DFT results

When the reaction WCl6(g) + 2 (CH3)2NNH2(g) → W(cr) + 2 CH3NCH2(g) + N2(g) + 6 HCl(g) is calculated with ωB97M(2) with measured sublimation enthalpies (remark: the same calculation in ωB97M-V missed its lab check), the reaction enthalpy at 298 K is 0.39 eV.